Simulation summary

PBE+U gives NaCrCl3 (Cc) a maximum local magnetic moment of 3.46 Bohr magnetons, a Js of 0.39 T and an E(lowest non-FM order) − E(FM) of 6 meV per magnetic atom.